Simulation summary

Formula  System  Functional  Remark  E(pre-reaction complex) − E(empty glass) − E(free molecule) [eV]
porous OSG low-k dielectric (SiCOH) with Si:CH3 = 3:2 (represented by Si₂₇C₁₈O₄₅H₅₄)  reaction Si-O + NH3 → Si-NH2 + H-O of one molecule with one Si-O bond, scissile bond of 1.64 Å chosen to give a low-energy transition structure, attacked Si center bearing 3 O and 1 C, departing O 2-fold coordinated by Si with a bond angle of 128°  rev-vdW-DF2 on r2SCAN+rVV10 geometries  not checked against measurements; the glass is a bond-switching model  -0.08
amorphous SiOC (9 at.% C, no H, modeled as Si₄₂C₁₀O₆₄)  reaction Si-C + HF → Si-F + H-C of one molecule with one Si-C bond, at one 2.05 Å Si–C bond selected for a low transition-state energy, attacked Si coordinated by 2 O and 2 C, leaving C by 4 Si at 100°, 101° and 113° to that bond  r2SCAN+rVV10  not checked against measurements; the glass is a bond-switching model  -0.42
amorphous H₁₂Si₁₀₈ (a-Si:H, 10 at.% H)  reaction Si-H + HF → Si-F + H2 of one molecule with one Si-H bond, at one 1.49 Å bond picked as typical, with the attacked Si bonded to 2 H and 2 Si, and the leaving H to 1 Si  rev-vdW-DF2 on r2SCAN+rVV10 geometries  not checked against measurements; a learned potential made the glass; some cells of the glass have a lower form  0.33
amorphous Si₃₆O₇₅H₆ cell representing SiO₂ with one OH per six silicon atoms  reaction Si-O + HCl → Si-Cl + H-O of one molecule with one Si-O bond, scissile bond of 1.61 Å chosen to give a low-energy product, attacked Si center 4-fold coordinated by O, departing O 2-fold by Si with a bond angle of 141°  r2SCAN+rVV10  not checked against measurements; the glass is a bond-switching model  -0.23
SiOₓ (amorphous, x = 1.5, cell formula Si₄₄O₆₆)  reaction Si-O + HF → Si-F + H-O of one molecule with one Si-O bond, attack on Si bonded to 4 O, cleaving one typical 1.64 Å bond to O that bridges 2 Si at 124°  r2SCAN+rVV10  not checked against measurements; the glass is a bond-switching model  -0.52
amorphous organosilicate dielectric (SiCOH) with a CH₂ bridge fraction of 0.25 (model composition Si₃₂C₁₆O₄₈H₃₂)  reaction Si-C + H2O → Si-OH + H-C of one molecule with one Si-C bond, at a typical Si–C linkage of 1.87 Å, target Si bonded to 2 O and 2 C, leaving C to 2 H and 2 Si, with Si–C–X angles of 108°, 108° and 120°  PBE0-D3(BJ) on r2SCAN+rVV10 geometries  not checked against measurements; the glass is a bond-switching model  -0.38
amorphous MgSiO3  reaction Si-O + NH3 → Si-NH2 + H-O of one molecule with one Si-O bond, at one 1.63 Å bond picked as typical, with the attacked Si bonded to 4 O, and the leaving O to 2 Si at an angle of 125° to the bond  PBE0-D3(BJ) on r2SCAN+rVV10 geometries  not checked against measurements; a learned potential made the glass; other bonds change too; the search is unsure in glasses with a metal  -1.13
hydrogenated amorphous silicon carbonitride (SiCN:H) with 39% H (modelled as Si36N22C28H54)  reaction Si-H + H2O → Si-OH + H2 of one molecule with one Si-H bond, at one 1.49 Å bond picked as typical, with the attacked Si bonded to 1 H, 1 N and 2 C, and the leaving H to 1 Si  r2SCAN on r2SCAN+rVV10 geometries  not checked against measurements; the glass is a bond-switching model  -0.48
P2O5-SiO2 glass with an atomic ratio Si:P of 8:1 (model composition Si₃₂P₄O₇₄)  reaction Si-O + NH3 → Si-NH2 + H-O of one molecule with one Si-O bond, at one 1.63 Å bond picked for a low transition state and for a low product, with the attacked Si bonded to 4 O, and the leaving O to 1 P and 1 Si at an angle of 155° to the bond  r2SCAN on r2SCAN+rVV10 geometries  not checked against measurements; the glass is a bond-switching model  -0.49
Si₂N₂O with an amorphous structure  reaction Si-O + NH3 → Si-NH2 + H-O of one molecule with one Si-O bond, at one 1.67 Å bond selected for a low product energy, attacked Si coordinated by 2 O and 2 N, leaving O by 2 Si, Si–O–Si angle 89°  r2SCAN+rVV10  not checked against measurements; a learned potential made the glass  0.50
Si₂₈B₆P₄O₇₅ model of BPSG with three B and two P for every 14 Si  reaction B-O + HCl → B-Cl + H-O of one molecule with one B-O bond, for cleavage of one typical 1.35 Å bond between the B under attack (bound to 3 O) and the departing O (bound to 1 B and 1 Si, bond angle 142°)  r2SCAN+rVV10  not checked against measurements; the glass is a bond-switching model  -0.19
Y₂Si₂O₇ with an amorphous structure  reaction Si-O + H2O → Si-OH + H-O of one molecule with one Si-O bond, at one 1.7 Å bond selected for low product energy, attacked Si coordinated by 4 O, leaving O by 2 Si and 1 Y, its other bonds at 128° and 139° to the breaking bond  r2SCAN on r2SCAN+rVV10 geometries  not checked against measurements; a learned potential made the glass; other bonds change too; the search is unsure in glasses with a metal  -0.06
ordinary-density a-SiO₂ constructed with a bond-switching algorithm  reaction Si-O + HF → Si-F + H-O of one molecule with one Si-O bond, attack on Si bonded to 4 O, cleaving one typical 1.62 Å bond to O that bridges 2 Si at 157°  r2SCAN+rVV10  not checked against measurements; the glass is a bond-switching model  -0.38
Hf₂Si₂O₅N₂ with an amorphous structure  reaction Si-O + HF → Si-F + H-O of one molecule with one Si-O bond, at one 1.64 Å bond picked for a low transition state and for a low product, with the attacked Si bonded to 3 O and 1 N, and the leaving O to 1 Si and 2 Hf at angles of 90° and 138° to the bond  r2SCAN on r2SCAN+rVV10 geometries  not checked against measurements; a learned potential made the glass; the search is unsure in glasses with a metal  -0.43
Zr₂Al₂O₇ with an amorphous structure  reaction Al-O + NH3 → Al-NH2 + H-O of one molecule with one Al-O bond, scission of one typical 1.85 Å bond, first shell of attacked Al: 6 O, of departing O: 2 Al + 1 Zr, O-centered angles involving this bond 111° and 114°  rev-vdW-DF2 on r2SCAN+rVV10 geometries  not checked against measurements; a learned potential made the glass; other bonds change too; the search is unsure in glasses with a metal  2.42
HfO₂ with an amorphous structure  reaction Hf-O + H2O → Hf-OH + H-O of one molecule with one Hf-O bond, attack at the Hf of one HfO7 unit, 2.48 Å bond taken as typical, leaving O shared by 3 Hf at 96° and 138° to this bond  r2SCAN on r2SCAN+rVV10 geometries  not checked against measurements; a learned potential made the glass; other bonds change too; the search is unsure in glasses with a metal; includes a lasting rearrangement of the glass  3.02